Computed values

the reaction WOCl4* → WCl4* + O* on Si-terminated tetragonal WSi2(112) precovered with 14.5 Si per nm², 1.24 nm² cell; harmonic transition-state theory on rev-vdW-DF2 (remark: this method missed its lab check on clean surfaces' barriers; the surface itself rearranges; the layer rearranges into a lower form than its reference; the barrier may be too high, as the path starts above the reactants' lowest state; the saddle has no imaginary mode on a rigid slab; the search may have missed a lower arrangement of the layer; further bonds break past the saddle); log10 k_fwd (s⁻¹) at 200 °C 7.1; log10 k_fwd (s⁻¹) at 300 °C 8.1; log10 k_fwd (s⁻¹) at 400 °C 8.9
amorphous Si3N4 with surface concentrations [F] = 4.3 nm⁻² and [NH] = 4.3 nm⁻², etch step H(g) → H (on the site's neighbour N), with the surface's Si-N parted (the first reaction of H• near the Si-N back bond of (*N)2SiF2; once the site has reacted with 1 HF), near the site: one N that starts bonded to Si at 1.72, Si at 1.74 and Si at 1.77 Å, 1.16 nm² cell; RPBE//r²SCAN+rVV10 (remark: not checked against measurements; one patch of a glass that a learned potential made; one site of one small amorphous model; the surface is metastable, as it has a lower form); binding energy of the reactant to the surface (negative if bound) 0.09 eV
SiO2/Si(110) interface, Si dangling bond (backed by three O) with B in place of the Si (charge 0; 4.1 Å into the amorphous SiO2 from the interface; nearest its centre are B at 0.0 Å, O at 1.4 Å and O at 1.4 Å) in a stack; PBEsol on HSE06 geometries (remark: atoms' shifts narrowly missed their lab check; one small model of the interface); defect-induced chemical shift of the oxygen 1s binding energy (initial state, one atom, lower-valued of 2 environments at 1.4 Å from the defect centre) 0.08 eV; defect-induced O 1s core-level binding energy shift (initial-state approximation, mean of 2 atoms at 1.4 Å from the defect centre, higher-valued of 2 groups there) 0.16 eV; defect-induced Si 2p BE shift in the initial-state approximation (one atom, 2.7 Å from the defect center) 0.08 eV; defect-induced Si 2p BE shift in the initial-state approximation (one atom, 2.8 Å from the defect center) 0.08 eV; defect-induced Si 2p BE shift in the initial-state approximation (one atom, 2.9 Å from the defect center) 0.03 eV; defect-induced O 1s core-level binding energy shift (initial-state approximation, mean of 2 atoms at 3.3 Å from the defect centre) 0.01 eV
an adlayer of atomic F on Al/Cu-terminated η2-CuAl(001) (axes b < c < a), 1.23 nm² cell; optB88-vdW//rev-vdW-DF2 (remark: not checked against measurements); integral formation energy per adsorbate at 0.8 nm⁻², referred to gaseous F2 -4.74 eV; integral formation energy per adsorbate at 2.4 nm⁻², referred to gaseous F2 -4.67 eV; integral formation energy per adsorbate at 4.1 nm⁻², referred to gaseous F2 -4.59 eV
alpha-Al2O3 (R-3c), Ga on Al's site next to N on O's site, charge +3, C1 symmetry, atom: the defect's N, with 2 O and 3 Al as neighbours; r2SCAN; on-site force constant along the stiffest axis (all other atoms fixed) 29.3 eV/Å²; middle eigenvalue of the on-site force-constant matrix with all other atoms held fixed 19.5 eV/Å²; self-force constant along the softest principal axis with the rest of the lattice frozen 17.7 eV/Å²
bare Au(111), ordered monolayer of the sulfonic acid C18H38O3S (R-SO3H → RSO3* + ½ H2, R = octadecyl), 4.58 molecules per nm², 1 per cell; rev-vdW-DF2 (remark: not checked against measurements; without the herringbone reconstruction); grafting energy per molecule from the vapour onto the ungrafted surface (favourable when negative) -1.59 eV; grafting energy per unit area from the vapour onto the ungrafted surface (negative = favourable) -7.3 eV/nm²; work function Φ of the uncoated substrate 5.44 eV
bare Mo(110), band of the rock of NH2 bonded to two Mo (one mode per cell) at the reacting site before the step NH2* → NH* + H* (earlier: NH2 is adsorbed alone), 1.1 nm² cell; r²SCAN+rVV10 (remark: such values missed their lab check in r2SCAN+rVV10); harmonic normal-mode frequency 625 cm-1; harmonic vibrational frequency upon H-to-D isotopic substitution 467 cm-1
Cl at the (21-31) twin GB in Ru (hcp), solute in place of Ru, solute density per area 3.21 nm⁻²; r2SCAN; d_min(Cl-Ru) 2.33 angstrom; Bader charge of the Cl solute -0.49 e; normal expansion relative to the clean grain boundary 0.16 angstrom
second TS in the aqueous Hf-O bond-breaking reaction between HF and the Hf(OH)F2-OHf(OH)3 cluster model of HfO2, 3 further explicit waters, etchant at 1 mol/L, a path on which the metal first binds the new group; at this point: Hf-O breaks; B3LYP-D4/C-PCM; r(Hf–O_leaving) 3.250 angstrom; imag. freq. (abs. value) 82 cm-1
bare α-quartz SiO2(0001), closed by siloxane bridges, band of the antisymmetric Hf-N stretch of N bonded to two C and Hf (mixed with the rock of CH3 bonded to C; 2 modes per cell) at the reacting site after the step Hf(NEtMe)4 → Hf(NEtMe)3* + NEtMe*, slab model with a cell area of 1.4 nm²; r²SCAN+rVV10 (remark: such values missed their lab check in r2SCAN+rVV10; the product may have lower forms); intensity-weighted band centre (harmonic) 564 cm-1; harmonic vibrational frequency upon H-to-D isotopic substitution 489 cm-1
α-AlF3(01-12) at its fivefold site, reaction Al* + 3 F* + iPrOH(g) → Al vacancy + AlF2(OiPr)(g) + HF(g) at a top Al atom (originally bonded to 5 F), 1.92 nm² cell; ωB97M-V//r²SCAN+rVV10 (remark: r2SCAN+rVV10 missed its lab check on which materials etch); energy of the overall reaction per atom removed 5.91 eV
RuSi (Pm-3m), Na migration by the interstitial mechanism; r2SCAN (remark: not checked against measurements); migration energy for three-dimensional diffusion 3.23 eV; formation energy of the highest transition state for Na migration, referenced to bulk Na 10.69 eV